DFT results

C24H16Cl4Hg2N6 in P-1 was studied in r2SCAN+rVV10, where its electrons per atom (filled shells, Hg 5d) equals 9.9, its band centre from the valence band top (filled shells, Hg 5d) equals -5.05 eV, its electrons per atom (filled shells, C 2p) equals 2.7, its band centre from the valence band top (filled shells, C 2p) equals -4.92 eV, its electrons per atom (filled shells, N 2p) equals 3.5 and its band centre from the valence band top (filled shells, N 2p) equals -3.84 eV.
Within r2SCAN+rVV10, Sr₄Sb₂N in #139 is found to have a plasma frequency of 2.14 eV, a rms Fermi velocity of 3.30 ×10⁵ m/s, a resistivity times mean free path of 37.1 ×10⁻¹⁶ Ω m², a lowest plasma frequency of 1.49 eV, a highest plasma frequency of 2.41 eV and a resistivity times mean free path along best axis of 29.8 ×10⁻¹⁶ Ω m².